Calculated properties

| Formula | Case | Method | Remark | Length of the C–H bond [Å] | C–C bond length [Å] | Δz above the uppermost heavy atom of the adsorbate-free surface [Å] |
|---|---|---|---|---|---|---|
| α-cristobalite SiO2(101) with 4.9 single silanols per nm² | C atom (in C8H18MoN2; bonded to 3 H and C; one of 6 alike) of the adsorbed product of the step O-Mo(NtBu)2(NMe2)* + H → O-Mo(NtBu)2* + HNMe2 (earlier: Mo(NtBu)2(NMe2)2 binds at O-H and loses NMe2 as HNMe2), coverage 0.61 per nm² | r2SCAN+rVV10 | the product may have lower forms | 1.09 | 1.53 | 3.0 |